When F on P's site in GaAl3P4 in P-43m (an ordered alloy) is calculated with DD-RSH-CAM (remark: a charge may not be stable; a further charge may be stable), the lowest stable charge is -2 e.
We ran one-shot HSE06 on r2SCAN+rVV10 orbitals and geometries on a freestanding Hf0.5Zr0.5O2 membrane with (111) faces and 6 cation layers, derived from the monoclinic P21/c polymorph (Hf and Zr in alternate planes, bare, doped with 2 N for O and 1 O vacancy per 49 Å² cell, dopants in the second cation layer) (remark: the same calculation in r2SCAN+rVV10 missed its lab check; includes a lasting rearrangement of the host) and found that its segregation energy from the film's middle (negative if favorable) is -0.373 eV per N.
When a surface Hf atom (bonded to 6 O, and to N of the adsorbate; 1.9 Å below the adsorbate-free surface's top heavy atom) beside the adsorbed product of the step O-H* + Sn(NMe2)4 → O-Sn(NMe2)3* + HNMe2 on hydroxylated m-HfO2(-111) surface with terminal OH, bridging OH and H2O coverages of 2.3, 2.3 and 2.3 nm⁻² (coverage 0.76 per nm²) is calculated with PBEsol ΔSCF on r2SCAN+rVV10 geometries (remark: its lab check passed, but had no case like this; its calibration, in a metal, may not carry over; the product may have lower forms; less sure for a transition metal in a compound), the core-level Hf 4f7/2 binding energy (from the vacuum level of the adsorbate-free surface, calibrated to one measured line) is 20.59 eV.
We ran r2SCAN+rVV10 on a top Ag atom (originally bonded to 4 Cl) carrying 1 OCH3 (the surface has 1 Cl fewer) on AgCl(100) surface (1.81 nm² cell) (remark: the whole slab distorted, so it may not be the real surface) and found that its Bader charge of the Ag atom is 0.58 e, its total Bader charge of the ligands is -0.57 e, its outward displacement of the Ag atom is -0.28 Å, its length of the Ag atom's shortest bond to the surface is 2.54 Å and its number of the Ag atom's remaining bonds to the surface is 2.
We ran LC-ωPBE-D3(BJ)/SMD//B3LYP-D4 on hydrolysis of the Ge–O bond of Ge(OH)3-OSiH3 (a cluster model of SiGe oxide) in aqueous solution (no further explicit waters, etchant at 1 mol/L, an alternative to the lowest path found, associative path) (remark: this method missed its lab check) and found that its Gibbs energy barrier at 25 °C (largest rise from the reactants or any minimum reached first) is 109.8 kJ/mol.
We ran TASK on r2SCAN+rVV10 geometries on (0001)-oriented wurtzite Al0.67Sc0.33N between shorted (111)-oriented platinum electrodes (8 cation planes thick, ordered alloy with zigzag chains of the rarer cation, fcc Pt strained to fit the film, abrupt single-domain model, with Ru in place of the metal of the electrode's first plane at its top interface, polarized away from the top interface) (remark: not checked against measurements; an electrode reconstructed) and found that its out-of-plane electric field in the film (negative if it opposes the polarization) is 4.2 MV/cm.
When an O atom (bonded to 1 In, 1 Ga and 2 Zn; 3.68 Å from the defect) at an O vacancy holding two H (charge +2; as one H on metal and a hydroxyl; the missing O was bonded to 1 Ga and 2 Zn; nearest metals Ga at 1.9 Å, Zn at 2.0 Å, Zn at 2.5 Å, Ga at 3.3 Å and Zn at 3.4 Å) in In-Ga-Zn oxide (amorphous, 1:1:2 metal atomic ratio) is calculated with r²SCAN (remark: such values missed their lab check; a learned potential made the glass), the quadrupole coupling C_Q of ¹⁷O is 2.13 MHz and the field-gradient asymmetry η is 0.75.
We ran HSE on O interstitial near the amorphous HfO2/amorphous InGaZnO4 interface (0.7 Å into the amorphous InGaZnO4 from interface 1, bonded to 1 In + 1 O at charge +1, bonded to 1 Ga + 1 In + 1 Zn at charge -2, Fermi level at the VBM of amorphous InGaZnO4, against O2 molecules) (remark: one site in one model; includes a wider rearrangement of the stack; the defect moves or rebonds away from this site; not converged with the cell's size; its depth differs with its charge; not checked against measurements) and found that its formation energy (charge -2) is 5.57 eV.